Calculated properties

HSE06 run on tetragonal KBH4 finished: calculated direct band gap = 7.41 eV
r²SCAN run on MnLi2N in P6/mmm finished: net spin moment = 0.00 μB/atom